{"formula": "Ni8PdP2", "sg": "P-1", "xc": "r2SCAN meta-GGA", "worst-axis ρ0λ [×10⁻¹⁶ Ω m²]": 17.8}
{"formula": "orthorhombic Ba₃Pt₃Zn₂", "sg": "Cmcm, no. 63", "xc": "r2SCAN meta-GGA", "worst-axis ρ0λ [×10⁻¹⁶ Ω m²]": 38.4}
{"formula": "hexagonal BaGeSb", "sg": "P6̄m2, no. 187", "xc": "r2SCAN+rVV10", "worst-axis ρ0λ [×10⁻¹⁶ Ω m²]": 26.1}
{"formula": "orthorhombic Ca₆Pt₅Au", "sg": "Immm, no. 71", "xc": "r2SCAN meta-GGA", "worst-axis ρ0λ [×10⁻¹⁶ Ω m²]": 28.1}
{"formula": "orthorhombic Y₃Ni₄Ga₄", "sg": "Immm, no. 71", "xc": "r2SCAN meta-GGA", "worst-axis ρ0λ [×10⁻¹⁶ Ω m²]": 30.1, "charge-current spin polarization Pj [%]": 14}
{"formula": "tetragonal TaCo₃", "sg": "I4/mmm, no. 139", "xc": "r2SCAN meta-GGA", "worst-axis ρ0λ [×10⁻¹⁶ Ω m²]": 18.9, "charge-current spin polarization Pj [%]": 17}
{"formula": "TiAl2", "sg": "Cmmm", "xc": "r2SCAN meta-GGA", "worst-axis ρ0λ [×10⁻¹⁶ Ω m²]": 25.4}
{"formula": "Pd3Pb2S2", "sg": "R-3m", "xc": "r2SCAN meta-GGA", "worst-axis ρ0λ [×10⁻¹⁶ Ω m²]": 69.6}
{"formula": "rhombohedral AgZnAl₂", "sg": "R3m, no. 160", "xc": "r2SCAN meta-GGA", "worst-axis ρ0λ [×10⁻¹⁶ Ω m²]": 13.2}
{"formula": "EuZn2Si2", "sg": "I4/mmm", "xc": "r2SCAN meta-GGA", "worst-axis ρ0λ [×10⁻¹⁶ Ω m²]": 33.3, "charge-current spin polarization Pj [%]": -15}
{"formula": "tetragonal Pd₇ZnP₂", "sg": "I4/mmm, no. 139", "xc": "r2SCAN meta-GGA", "worst-axis ρ0λ [×10⁻¹⁶ Ω m²]": 16.2}
{"formula": "trigonal La₂Rh₃PtIn₂", "sg": "P3m1, no. 156", "xc": "r2SCAN meta-GGA", "worst-axis ρ0λ [×10⁻¹⁶ Ω m²]": 29.2}